Relaxed structures from a DFT study of Fe on Al's site in Ga7AlAs8 (F-43m)

They can include metastable forms and reference structures, such as a clean host or a free molecule. Learned potentials proposed many of the starting structures, and made any amorphous part.

A periodic cell (Al3As32FeGa28, charge -1, atomic moments summing to 3.5 μB), relaxed in r2SCAN with forces of up to 0.11 eV/Å left:
64
Lattice="0 11.3396 0 -11.3396 0 0 0 0 11.3396" pbc="T T T"
Al -0.003 5.668 0.003
Al -5.668 11.332 0.004
As -7.087 1.413 1.405
As -1.415 1.413 1.415
As -9.923 4.249 1.407
As -4.246 4.252 1.414
As -7.084 7.091 1.413
As -1.412 7.088 1.412
As -9.923 9.921 1.415
As -4.247 9.924 1.412
Ga -8.502 0.002 2.83
Ga -2.834 -0.001 2.833
Ga -11.335 2.834 2.83
Ga -5.683 2.841 2.83
Ga -8.494 5.653 2.83
Ga -2.846 5.697 2.842
Ga -11.337 8.502 2.833
Ga -5.636 8.488 2.842
As -4.252 1.42 4.25
As -7.057 4.278 4.246
As -1.416 4.254 4.244
As -9.916 7.084 4.249
As -7.081 9.92 4.242
As -1.418 9.918 4.25
As -9.926 1.41 4.252
As -4.294 7.041 4.281
Ga -8.484 2.85 5.633
Ga -2.851 8.483 5.642
Ga -2.84 2.847 5.678
Ga -11.338 5.669 5.669
Fe -5.686 5.651 5.684
Ga -8.488 8.496 5.677
Ga -5.668 11.338 5.668
Al -0.003 11.333 5.665
As -7.079 1.428 7.084
As -1.412 1.418 7.084
As -9.906 4.257 7.082
As -4.268 4.271 7.067
As -7.064 7.071 7.067
As -1.42 7.088 7.087
As -9.918 9.925 7.083
As -4.247 9.916 7.085
Ga -8.495 0.005 8.496
Ga -2.832 0.001 8.5
Ga -11.331 2.842 8.495
Ga -5.629 2.839 8.499
Ga -2.838 5.647 8.495
Ga -8.494 5.705 8.499
Ga -11.335 8.505 8.501
Ga -5.687 8.499 8.495
As -9.92 1.418 9.915
As -4.249 1.4 9.935
As -1.407 4.25 9.925
As -7.082 4.253 9.91
As -9.934 7.087 9.934
As -4.248 7.088 9.916
As -7.086 9.929 9.924
As -1.414 9.922 9.92
Ga -11.335 0.001 11.334
Ga -8.498 2.839 11.329
Ga -2.831 2.834 11.335
Ga -5.667 5.669 11.335
Ga -8.502 8.506 11.334
Ga -2.832 8.504 11.337

A periodic cell (Al3As32FeGa28, charge +1), relaxed in r2SCAN:
64
Lattice="0 11.3396 0 -11.3396 0 0 0 0 11.3396" pbc="T T T"
Al -0.003 5.682 0.001
Ga -2.826 8.51 0.005
Al -5.654 11.332 0.001
As -7.088 1.426 1.416
As -1.415 1.415 1.414
As -9.91 4.247 1.417
As -4.247 4.255 1.411
As -7.081 7.089 1.411
As -1.433 7.083 1.432
As -9.922 9.922 1.414
As -4.253 9.902 1.433
Ga -8.503 0.006 2.826
Ga -11.332 2.833 2.827
Ga -5.642 2.844 2.833
Ga -8.49 5.692 2.834
Ga -0.006 8.509 2.825
Ga -2.826 11.329 2.826
Ga -2.861 5.662 2.862
Ga -5.674 8.474 2.861
As -4.248 1.411 4.247
As -1.411 4.256 4.247
As -9.924 7.087 4.247
As -7.08 9.925 4.245
As -9.91 1.427 4.251
As -6.998 4.336 4.316
As -1.433 9.901 4.252
As -4.38 6.955 4.381
Ga -2.835 2.845 5.641
Ga -8.49 8.501 5.64
Ga -5.666 0.001 5.665
Ga -8.485 2.85 5.674
Fe -5.704 5.631 5.7
Ga -11.334 5.67 5.666
Ga -2.861 8.475 5.675
Al -0.003 11.332 5.653
As -4.32 4.34 6.995
As -6.994 7.017 6.995
As -7.08 1.416 7.08
As -1.418 1.426 7.087
As -9.918 4.256 7.079
As -1.411 7.089 7.08
As -9.909 9.916 7.087
As -4.246 9.926 7.08
Ga -8.502 0.008 8.5
Ga -2.827 0.006 8.504
Ga -11.329 2.836 8.5
Ga -5.675 2.852 8.484
Ga -8.483 5.661 8.483
Ga -2.835 5.695 8.49
Ga -11.33 8.509 8.504
Ga -5.64 8.502 8.489
As -9.923 1.414 9.923
As -4.253 1.427 9.908
As -1.42 4.248 9.908
As -7.079 4.257 9.919
As -9.908 7.083 9.908
As -4.249 7.087 9.924
As -7.088 9.916 9.907
As -1.415 9.921 9.921
Ga -11.337 0 11.336
Ga -8.5 2.836 11.328
Ga -2.827 2.833 11.33
Ga -5.666 5.669 11.336
Ga -8.503 8.508 11.331

A periodic cell (Al3As32FeGa28, charge +1, atomic moments summing to 2.2 μB), relaxed in r2SCAN:
64
Lattice="0 11.3396 0 -11.3396 0 0 0 0 11.3396" pbc="T T T"
Al -0.004 5.68 0.002
Ga -2.828 8.508 0.002
Al -5.653 11.335 -0.001
As -7.082 1.426 1.423
As -1.419 1.416 1.414
As -9.915 4.249 1.417
As -4.246 4.264 1.42
As -7.076 7.086 1.422
As -1.415 7.088 1.416
As -9.915 9.92 1.414
As -4.252 9.916 1.418
Ga -8.495 0.005 2.834
Ga -11.33 2.836 2.83
Ga -5.641 2.852 2.843
Ga -8.49 5.683 2.841
Ga -2.84 5.697 2.845
Ga -5.645 8.489 2.848
Ga 0 8.51 2.825
Ga -2.829 11.333 2.827
As -1.415 4.258 4.243
As -7.078 9.914 4.249
As -1.417 9.918 4.247
As -9.926 1.408 4.25
As -4.251 1.41 4.254
As -7.075 4.268 4.299
As -4.295 7.024 4.309
As -9.928 7.084 4.252
Ga -2.842 8.49 5.637
Ga -5.673 0.002 5.671
Ga -8.505 2.833 5.66
Ga -2.837 2.853 5.65
Ga -11.335 5.664 5.672
Fe -5.693 5.656 5.674
Ga -8.489 8.494 5.654
Al -0.004 11.332 5.653
As -7.088 1.422 7.084
As -1.419 1.423 7.083
As -9.917 4.248 7.086
As -4.288 4.285 7.052
As -7.071 7.032 7.066
As -1.416 7.093 7.076
As -9.915 9.918 7.085
As -4.245 9.916 7.071
Ga -2.833 0.006 8.495
Ga -11.335 2.839 8.497
Ga -5.663 2.845 8.491
Ga -8.505 5.675 8.502
Ga -2.837 5.687 8.484
Ga -11.329 8.505 8.5
Ga -5.641 8.493 8.482
Ga -8.493 11.338 8.496
As -9.916 1.416 9.917
As -4.253 1.418 9.917
As -7.088 4.252 9.914
As -1.421 4.251 9.911
As -9.926 7.083 9.927
As -4.251 7.082 9.925
As -7.082 9.91 9.909
As -1.419 9.921 9.917
Ga -11.332 0.003 11.332
Ga -8.494 2.839 11.336
Ga -2.834 2.841 11.331
Ga -5.673 5.665 11.334
Ga -8.494 8.501 11.332

A periodic cell (Al3As32FeGa28, charge +1, atomic moments summing to 3.6 μB), relaxed in r2SCAN with forces of up to 0.12 eV/Å left:
64
Lattice="0 11.3396 0 -11.3396 0 0 0 0 11.3396" pbc="T T T"
Al -0.002 5.679 0.003
Ga -2.828 8.508 -0.001
Al -5.655 11.333 0.004
As -7.086 1.419 1.412
As -1.413 1.415 1.411
As -9.917 4.248 1.413
As -4.246 4.252 1.406
As -7.085 7.09 1.408
As -1.423 7.085 1.417
As -9.921 9.922 1.411
As -4.249 9.913 1.419
Ga -8.501 0.01 2.828
Ga -11.326 2.834 2.83
Ga -5.641 2.839 2.832
Ga -8.496 5.693 2.834
Ga -2.833 5.672 2.84
Ga -5.665 8.504 2.84
Ga -0.001 8.512 2.824
Ga -2.823 11.336 2.825
As -4.246 1.407 4.246
As -1.411 4.248 4.244
As -9.929 7.09 4.245
As -7.089 9.925 4.244
As -1.419 9.916 4.244
As -9.924 1.41 4.25
As -7.072 4.262 4.263
As -4.305 7.031 4.295
Ga -5.668 0.002 5.665
Ga -8.503 2.834 5.671
Ga -2.822 2.833 5.661
Ga -11.333 5.668 5.666
Fe -5.682 5.652 5.683
Ga -8.502 8.513 5.661
Ga -2.832 8.505 5.666
Al -0.003 11.334 5.665
As -7.085 1.412 7.082
As -1.412 1.417 7.086
As -9.924 4.251 7.083
As -4.271 4.255 7.055
As -7.08 7.064 7.055
As -1.413 7.086 7.08
As -9.919 9.924 7.085
As -4.251 9.923 7.081
Ga -8.501 0.005 8.502
Ga -2.824 0.008 8.506
Ga -11.331 2.835 8.504
Ga -5.663 2.833 8.503
Ga -8.503 5.672 8.504
Ga -2.827 5.683 8.496
Ga -11.327 8.512 8.505
Ga -5.654 8.509 8.497
As -9.919 1.416 9.922
As -4.253 1.41 9.922
As -1.416 4.246 9.913
As -7.082 4.254 9.918
As -9.926 7.083 9.922
As -4.255 7.081 9.915
As -7.09 9.921 9.913
As -1.417 9.918 9.919
Ga -11.332 0.004 11.337
Ga -8.495 2.841 11.336
Ga -2.825 2.833 11.331
Ga -5.668 5.67 11.338
Ga -8.502 8.511 11.331

A periodic cell (Al3As32FeGa28, charge -3, atomic moments summing to 2.2 μB), relaxed in r2SCAN:
64
Lattice="0 11.3396 0 -11.3396 0 0 0 0 11.3396" pbc="T T T"
Ga -2.841 2.837 0.005
Al -0.003 5.676 0.002
Ga -8.499 8.496 0.004
Al -5.661 11.333 0.003
As -7.083 1.409 1.401
As -1.413 1.419 1.412
As -9.929 4.253 1.402
As -4.253 4.253 1.423
As -7.084 7.084 1.425
As -1.412 7.095 1.412
As -9.916 9.923 1.413
As -4.239 9.925 1.411
Ga -2.845 0.013 2.845
Ga -0.006 2.837 2.841
Ga -11.324 8.491 2.844
Ga -8.498 11.331 2.841
Ga -5.721 2.852 2.856
Ga -8.483 5.613 2.856
Ga -2.854 5.702 2.853
Ga -5.63 8.48 2.852
As -9.932 1.404 4.244
As -1.411 9.925 4.239
As -4.26 1.438 4.26
As -7.033 4.302 4.298
As -1.424 4.253 4.252
As -9.899 7.077 4.257
As -4.282 7.052 4.281
As -7.084 9.908 4.251
Ga -8.48 2.853 5.609
Ga -2.853 8.481 5.627
Ga -2.857 2.853 5.721
Ga -11.338 5.661 5.676
Fe -5.657 5.678 5.657
Ga -8.484 8.477 5.721
Ga -5.677 11.335 5.675
Al -0.003 11.334 5.66
As -4.299 4.301 7.033
As -7.033 7.036 7.033
As -7.079 1.444 7.078
As -1.401 1.409 7.083
As -9.889 4.257 7.077
As -1.425 7.085 7.083
As -9.928 9.935 7.082
As -4.252 9.909 7.082
Ga -8.491 0.007 8.491
Ga -11.33 2.848 8.49
Ga -5.611 2.851 8.48
Ga -2.857 5.614 8.481
Ga -8.482 5.725 8.48
Ga -5.72 8.477 8.483
Ga -0.004 8.496 8.499
Ga -2.842 11.331 8.498
As -9.909 1.429 9.908
As -4.244 1.404 9.932
As -7.078 4.257 9.888
As -1.403 4.254 9.928
As -9.931 7.091 9.931
As -4.256 7.077 9.898
As -7.082 9.934 9.927
As -1.414 9.924 9.915
Ga -11.334 0.001 11.333
Ga -8.491 2.847 11.329
Ga -5.677 5.661 11.337
Ga -2.844 8.491 11.324

A periodic cell (Al3As32FeGa28, charge -2, atomic moments summing to 2.7 μB), relaxed in r2SCAN with forces of up to 0.12 eV/Å left:
64
Lattice="0 11.3396 0 -11.3396 0 0 0 0 11.3396" pbc="T T T"
Ga -2.837 2.839 -0.001
Al 0 5.672 0
Ga -8.497 8.501 -0.001
Al -5.664 11.335 0
As -7.087 1.41 1.403
As -1.417 1.415 1.416
As -9.926 4.25 1.404
As -4.252 4.251 1.426
As -7.085 7.084 1.426
As -1.413 7.087 1.411
As -9.921 9.92 1.416
As -4.249 9.924 1.412
Ga -2.838 0.002 2.837
Ga 0.001 2.839 2.836
Ga -11.334 8.498 2.837
Ga -8.497 11.337 2.836
Ga -5.714 2.853 2.853
Ga -8.482 5.621 2.854
Ga -2.857 5.711 2.856
Ga -5.623 8.476 2.857
As -9.928 1.408 4.249
As -1.413 9.923 4.249
As -4.252 1.426 4.252
As -7.027 4.307 4.296
As -1.426 4.251 4.251
As -4.305 7.029 4.303
As -9.91 7.083 4.251
As -7.085 9.909 4.251
Ga -8.474 2.861 5.61
Ga -2.858 8.476 5.622
Ga -2.853 2.851 5.712
Ga -11.338 5.669 5.668
Fe -5.672 5.663 5.669
Ga -8.482 8.48 5.713
Ga -5.668 11.338 5.668
Al -0.001 11.335 5.663
As -4.296 4.307 7.025
As -7.027 7.038 7.027
As -7.081 1.434 7.081
As -1.403 1.409 7.087
As -9.901 4.256 7.08
As -1.427 7.085 7.086
As -9.926 9.931 7.085
As -4.25 9.909 7.085
Ga -8.493 0.007 8.493
Ga -11.329 2.845 8.492
Ga -5.611 2.862 8.472
Ga -2.854 5.62 8.48
Ga -8.474 5.726 8.473
Ga -11.338 8.5 8.497
Ga -5.714 8.481 8.481
Ga -2.837 11.338 8.497
As -9.917 1.42 9.915
As -4.251 1.408 9.928
As -1.405 4.25 9.927
As -7.08 4.256 9.899
As -9.928 7.087 9.928
As -4.251 7.083 9.907
As -7.086 9.931 9.926
As -1.417 9.92 9.92
Ga -11.335 0.001 11.334
Ga -8.493 2.844 11.327
Ga -5.668 5.669 11.336
Ga -2.839 8.498 11.332

A periodic cell (Al3As32FeGa28, atomic moments summing to 1.1 μB), relaxed in r2SCAN with forces of up to 0.16 eV/Å left:
64
Lattice="0 11.3396 0 -11.3396 0 0 0 0 11.3396" pbc="T T T"
Ga -8.502 2.835 0.003
As -7.082 1.428 1.427
As -1.413 1.421 1.412
As -9.908 4.255 1.429
As -4.247 4.26 1.42
As -7.076 7.091 1.42
As -1.41 7.095 1.409
As -9.916 9.924 1.411
As -4.239 9.926 1.409
Ga -8.499 0.003 2.834
Ga -2.826 0.004 2.826
Ga -11.334 2.837 2.834
Ga -2.839 5.699 2.838
Ga -11.332 8.509 2.826
Ga -5.634 8.496 2.838
Ga -5.66 2.868 2.862
Ga -8.467 5.678 2.862
As -1.422 4.26 4.246
As -7.075 9.914 4.245
As -1.411 9.925 4.239
As -9.918 1.417 4.252
As -4.253 1.415 4.252
As -4.313 7.02 4.31
As -9.922 7.083 4.252
As -7.023 4.313 4.371
Ga -2.84 8.495 5.633
Ga -8.498 2.838 5.672
Ga -2.864 2.868 5.66
Fe -5.661 5.674 5.66
Ga 0.001 5.665 5.671
Ga -8.466 8.47 5.658
Al -11.338 11.336 5.657
Ga -5.671 11.337 5.67
As -4.374 4.314 7.023
As -7.022 6.961 7.022
As -7.089 1.409 7.089
As -1.428 1.428 7.08
As -9.926 4.246 7.09
As -1.422 7.091 7.075
As -9.906 9.907 7.08
As -4.245 9.914 7.075
Ga -2.834 0.003 8.498
Ga -5.672 2.837 8.498
Ga -0.003 2.835 8.501
Ga -8.499 5.665 8.499
Ga -2.864 5.678 8.466
Ga -11.334 8.503 8.498
Ga -5.659 8.471 8.466
Ga -8.502 11.333 8.501
As -9.921 1.416 9.919
As -4.252 1.417 9.918
As -7.09 4.246 9.926
As -1.429 4.255 9.907
As -9.919 7.085 9.918
As -4.252 7.083 9.921
As -7.081 9.907 9.905
As -1.412 9.924 9.915
Ga -11.334 0.003 11.334
Ga -2.834 2.837 11.333
Al -11.338 5.678 11.337
Ga -5.672 5.665 11.338
Ga -8.499 8.503 11.333
Ga -2.826 8.51 11.332
Al -5.658 11.336 11.337

A periodic cell (Al3As32FeGa28, atomic moments summing to 2.9 μB), relaxed in r2SCAN with forces of up to 0.16 eV/Å left:
64
Lattice="0 11.3396 0 -11.3396 0 0 0 0 11.3396" pbc="T T T"
Al -0.002 5.678 0.003
Al -5.659 11.332 0.003
As -7.083 1.423 1.415
As -1.411 1.417 1.414
As -9.912 4.253 1.417
As -4.245 4.255 1.414
As -7.08 7.093 1.414
As -1.42 7.087 1.41
As -9.92 9.925 1.414
As -4.248 9.918 1.41
Ga -8.498 0.009 2.832
Ga -11.327 2.838 2.833
Ga -5.654 2.852 2.85
Ga -8.482 5.683 2.85
Ga -2.84 5.692 2.846
Ga -5.641 8.497 2.845
Ga -0.002 8.509 2.823
Ga -2.827 11.335 2.824
As -4.243 1.41 4.247
As -1.416 4.25 4.244
As -9.927 7.093 4.247
As -7.086 9.92 4.243
As -1.415 9.921 4.244
As -9.919 1.416 4.253
As -7.052 4.283 4.292
As -4.306 7.03 4.287
Ga -2.841 8.496 5.646
Ga -5.671 0.001 5.663
Ga -8.495 2.84 5.672
Ga -2.827 2.836 5.672
Ga -11.335 5.665 5.664
Fe -5.674 5.661 5.697
Ga -8.5 8.508 5.671
Al 0.001 11.335 5.666
As -4.291 4.252 7.04
As -7.084 7.044 7.038
As -7.084 1.411 7.089
As -1.411 1.414 7.085
As -9.924 4.251 7.089
As -1.416 7.089 7.075
As -9.92 9.925 7.085
As -4.249 9.92 7.075
Ga -8.502 0.001 8.505
Ga -2.83 0.003 8.502
Ga -11.336 2.834 8.504
Ga -5.647 2.83 8.498
Ga -8.505 5.688 8.498
Ga -2.84 5.668 8.476
Ga -11.332 8.507 8.502
Ga -5.668 8.493 8.475
As -9.918 1.419 9.925
As -4.251 1.405 9.928
As -1.419 4.249 9.915
As -7.081 4.254 9.907
As -9.93 7.086 9.928
As -4.258 7.077 9.907
As -7.087 9.917 9.913
As -1.417 9.919 9.917
Ga -11.334 0.003 11.336
Ga -8.491 2.845 11.334
Ga -2.83 2.833 11.335
Ga -5.671 5.666 11.337
Ga -8.503 8.508 11.335
Ga -2.832 8.504 11.33

A periodic cell (Al3As32FeGa28, atomic moments summing to 4.3 μB), relaxed in r2SCAN:
64
Lattice="0 11.3396 0 -11.3396 0 0 0 0 11.3396" pbc="T T T"
Al -0.004 5.671 0.003
Al -5.664 11.332 0.004
As -7.085 1.419 1.41
As -1.414 1.415 1.411
As -9.918 4.251 1.412
As -4.248 4.252 1.409
As -7.085 7.088 1.409
As -1.419 7.088 1.418
As -9.92 9.923 1.411
As -4.247 9.916 1.419
Ga -8.504 0.004 2.826
Ga -11.333 2.831 2.827
Ga -5.662 2.836 2.829
Ga -8.499 5.674 2.83
Ga -2.837 5.671 2.836
Ga -11.337 8.508 2.827
Ga -5.665 8.499 2.835
Ga -2.829 11.338 2.828
As -9.927 1.408 4.25
As -4.248 1.414 4.249
As -1.409 4.251 4.247
As -9.923 7.087 4.249
As -7.085 9.927 4.247
As -1.419 9.916 4.246
As -7.072 4.263 4.255
As -4.287 7.049 4.286
Ga -5.667 -0.001 5.667
Ga -8.503 2.832 5.657
Ga -2.83 2.837 5.662
Ga -11.336 5.67 5.668
Fe -5.679 5.655 5.676
Ga -8.498 8.505 5.662
Ga -2.836 8.499 5.665
Al -0.004 11.331 5.662
As -7.082 1.418 7.082
As -1.411 1.418 7.084
As -9.918 4.253 7.082
As -4.257 4.264 7.07
As -7.071 7.077 7.07
As -1.41 7.09 7.086
As -9.918 9.925 7.083
As -4.247 9.926 7.086
Ga -8.5 0.003 8.499
Ga -2.828 0.005 8.503
Ga -11.333 2.837 8.499
Ga -5.657 2.832 8.503
Ga -8.503 5.677 8.503
Ga -2.83 5.673 8.498
Ga -11.331 8.508 8.503
Ga -5.664 8.505 8.498
As -9.919 1.417 9.918
As -4.251 1.408 9.928
As -7.082 4.253 9.917
As -1.412 4.251 9.918
As -9.927 7.084 9.927
As -4.248 7.088 9.92
As -7.085 9.925 9.917
As -1.414 9.923 9.919
Ga -11.335 0.001 11.333
Ga -8.5 2.837 11.332
Ga -2.829 2.833 11.331
Ga -5.667 5.67 11.334
Ga -8.503 8.508 11.331
Ga -2.828 8.507 11.337

A periodic cell (Al7As64FeGa56, charge +1, atomic moments summing to 3.6 μB), relaxed in r2SCAN:
128
Lattice="-11.3396 0 11.3396 0 11.3396 11.3396 -11.3396 11.3396 0" pbc="T T T"
Ga -11.337 11.337 0.003
As -1.417 1.416 1.42
As -4.249 4.254 1.416
As -7.085 7.09 1.42
As -9.924 9.92 1.42
Ga -5.667 2.838 2.838
Ga -8.499 5.667 2.84
Ga -2.833 5.669 2.836
Ga -11.343 8.502 2.842
Ga -8.503 11.337 2.834
As -9.912 12.766 4.248
As -4.248 1.419 4.251
As -7.08 4.258 4.258
As -1.414 4.253 4.251
As -9.919 7.091 4.253
As -4.248 7.09 4.251
As -12.748 9.932 4.262
As -7.086 9.924 4.252
Ga -8.499 2.839 5.672
Ga -2.836 2.838 5.672
Ga -11.335 5.673 5.675
Al -5.667 5.678 5.67
Ga -0.003 5.673 5.669
Ga -14.172 8.502 5.675
Ga -8.501 8.503 5.674
Ga -2.834 8.504 5.669
Ga -17.006 11.341 5.672
Ga -5.667 11.332 5.671
Al -11.332 11.352 5.675
As -7.086 1.419 7.091
As -9.922 4.255 7.091
As -4.256 4.259 7.083
As -12.756 7.09 7.093
As -7.086 7.088 7.09
As -1.416 7.093 7.092
As -15.589 9.928 7.091
As -9.923 9.926 7.083
As -4.248 9.924 7.092
As -12.757 12.763 7.086
As -7.084 12.756 7.089
As -9.924 15.598 7.084
Ga -11.342 2.837 8.509
Ga -5.667 2.839 8.504
Ga -8.501 5.669 8.506
Ga -2.837 5.667 8.503
Ga -17.007 8.502 8.507
Ga -11.331 8.503 8.508
Ga -5.67 8.503 8.506
Ga -19.841 11.334 8.507
Ga -14.171 11.345 8.509
Ga -8.505 11.33 8.508
Ga -2.831 11.34 8.509
Ga -11.342 14.171 8.507
As -9.921 1.418 9.923
As -12.754 4.259 9.926
As -7.086 4.254 9.927
As -15.585 7.091 9.921
As -9.918 7.086 9.923
As -4.248 7.093 9.924
As -18.42 9.93 9.931
As -12.756 9.924 9.922
As -7.082 9.925 9.927
As -1.415 9.922 9.927
As -15.593 12.763 9.922
As -9.92 12.76 9.922
As -4.247 12.765 9.919
As -12.756 15.598 9.924
As -7.08 15.596 9.928
As -9.914 18.432 9.919
Ga -14.168 2.835 11.338
Ga -17.003 5.674 11.342
Al -11.336 5.672 11.342
Ga -5.67 5.674 11.339
Ga -19.838 8.505 11.34
Ga -14.17 8.504 11.346
Ga -8.504 8.502 11.338
Ga -11.339 11.336 11.34
Al -17.005 11.351 11.345
Al -5.673 11.351 11.335
Ga -19.846 14.174 11.345
Ga -14.173 14.171 11.338
Ga -8.504 14.17 11.345
Al -11.336 17.001 11.339
Ga -14.176 19.844 11.347
As -9.921 4.257 12.758
As -12.755 7.086 12.759
As -7.087 7.089 12.761
As -15.596 9.928 12.755
As -9.921 9.925 12.757
As -4.258 9.933 12.75
As -18.429 12.765 12.765
As -12.755 12.761 12.758
As -7.084 12.762 12.761
As -15.595 15.597 12.758
As -9.921 15.599 12.758
As -12.759 18.427 12.762
Ga -17.004 8.504 14.176
Ga -11.341 8.504 14.174
Ga -14.17 11.33 14.173
Ga -8.506 11.343 14.174
Ga -22.674 14.174 14.172
Ga -17.01 14.176 14.185
Ga -11.332 14.17 14.176
Ga -19.836 16.996 14.183
Ga -14.18 16.996 14.186
Ga -17.007 19.844 14.176
Ga -14.174 22.67 14.177
As -9.919 7.09 15.592
As -12.752 9.926 15.598
As -7.085 9.93 15.593
As -15.59 12.758 15.594
As -9.916 12.763 15.597
As -18.397 15.623 15.624
As -12.752 15.596 15.599
As -15.601 18.432 15.608
Ga -8.503 8.505 17.01
Al -11.341 11.349 17.006
Ga -19.834 14.176 17.013
Ga -14.18 14.177 17.014
Fe -17.008 17.031 17.008
As -9.927 9.932 18.425
As -12.76 12.763 18.432
As -15.623 15.629 18.397
As -18.41 18.429 18.415
Ga -17.005 14.176 19.838
Ga -19.833 16.996 19.839
Ga -14.179 16.995 19.839
Ga -22.674 19.845 19.844

A periodic cell (Al7As64FeGa56, charge -1, atomic moments summing to 3.5 μB), relaxed in r2SCAN:
128
Lattice="-11.3396 0 11.3396 0 11.3396 11.3396 -11.3396 11.3396 0" pbc="T T T"
Ga 0.001 0 -0.001
As -1.417 1.418 1.415
As -4.25 4.252 1.412
As -7.087 7.087 1.41
As -9.92 9.922 1.417
Ga -5.667 2.835 2.834
Ga -8.506 5.673 2.833
As -7.088 9.926 4.25
As -4.251 1.414 4.252
As -7.087 4.254 4.252
As -1.409 4.253 4.252
As -9.931 7.087 4.252
As -4.252 7.087 4.253
As -12.751 9.928 4.256
As -9.927 12.753 4.258
Ga -8.506 2.835 5.67
Ga -2.831 2.835 5.667
Al -5.668 5.67 5.668
Ga -8.506 8.504 5.666
Al -11.338 11.339 5.668
As -7.087 1.414 7.087
As -9.929 4.252 7.086
As -4.251 4.254 7.086
As -12.766 7.087 7.087
As -7.085 7.085 7.085
As -1.408 7.087 7.086
As -15.59 9.912 7.084
As -9.922 9.922 7.085
As -4.249 9.926 7.088
As -12.755 12.756 7.085
As -7.086 12.764 7.084
As -9.909 15.591 7.088
Ga -5.67 2.835 8.504
Ga -8.506 5.667 8.504
Ga -2.831 5.673 8.504
Ga -11.343 8.499 8.498
Ga -5.667 8.504 8.505
Ga -14.179 11.336 8.499
Ga -8.498 11.341 8.498
Ga -11.335 14.179 8.499
As -9.921 1.419 9.923
As -12.749 4.257 9.928
As -7.087 4.252 9.927
As -15.592 7.084 9.909
As -9.922 7.087 9.922
As -4.251 7.087 9.928
As -18.42 9.922 9.92
As -12.758 9.92 9.921
As -7.084 9.922 9.922
As -1.418 9.922 9.921
As -15.593 12.757 9.923
As -9.92 12.757 9.921
As -4.261 12.758 9.92
As -12.755 15.594 9.921
As -7.087 15.595 9.909
As -9.929 18.422 9.927
Al -11.338 5.67 11.338
Ga -14.181 8.497 11.335
Ga -8.497 8.498 11.342
Al -17.012 11.34 11.338
Ga -11.338 11.339 11.338
Al -5.666 11.339 11.339
Ga -19.846 14.173 11.348
Ga -14.178 14.18 11.341
Ga -8.498 14.181 11.335
Al -11.339 17.011 11.339
Ga -14.17 19.846 11.347
Ga -17.007 17.008 11.351
As -9.929 4.256 12.75
As -12.755 7.086 12.754
As -7.086 7.085 12.767
As -15.593 9.923 12.754
As -9.92 9.921 12.758
As -4.257 9.922 12.758
As -18.417 12.759 12.757
As -12.757 12.757 12.757
As -7.084 12.757 12.754
As -15.588 15.593 12.768
As -9.921 15.594 12.755
As -12.749 18.422 12.75
Ga -14.171 5.668 14.173
Ga -17.01 8.505 14.172
Ga -11.335 8.498 14.179
Ga -19.847 11.348 14.171
Ga -14.18 11.341 14.179
Ga -8.497 11.336 14.179
Ga -22.671 14.171 14.17
Ga -17.034 14.196 14.196
Ga -11.341 14.18 14.178
Ga -19.833 16.98 14.185
Ga -14.185 17.04 14.187
Ga -16.983 19.824 14.194
Ga -11.347 19.848 14.17
Ga -14.17 22.673 14.171
As -9.91 7.087 15.591
As -12.755 9.923 15.591
As -7.087 9.911 15.594
As -15.591 12.766 15.593
As -9.922 12.756 15.592
As -18.413 15.62 15.617
As -12.769 15.59 15.589
As -15.605 18.403 15.617
Ga -14.17 8.505 17.01
Ga -17.007 11.348 17.008
Al -11.339 11.34 17.009
Ga -19.83 14.188 16.98
Ga -14.188 14.189 17.039
Ga -22.662 17.009 17.009
Fe -17.009 17.014 17.006
Ga -11.355 17.008 17.008
Ga -19.832 19.831 17.039
Ga -14.184 19.831 16.979
Ga -17.009 22.669 17.009
As -9.927 9.929 18.422
As -12.751 12.753 18.419
As -15.607 15.622 18.4
As -18.41 18.401 18.4
Ga -14.17 11.349 19.846
Ga -16.984 14.196 19.82
Ga -11.347 14.171 19.847
Ga -19.832 17.04 19.83
Ga -14.184 16.979 19.831
Ga -22.67 19.848 19.847
Ga -17.034 19.824 19.823
Ga -19.847 22.673 19.846
Ga -14.171 14.172 22.669
Ga -17.008 17.009 22.666
Ga -19.847 19.846 22.67
